MgZn2WN4 (space group I-42m) was studied in r2SCAN, where its closest W–N contact distance equals 1.87 angstrom, its closest Zn–N contact distance equals 2.04 angstrom and its closest Mg–N contact distance equals 2.09 angstrom. Within r²SCAN+U and HSE06, LiCaUF8 (space group I-4) is found to have a static k value of 9.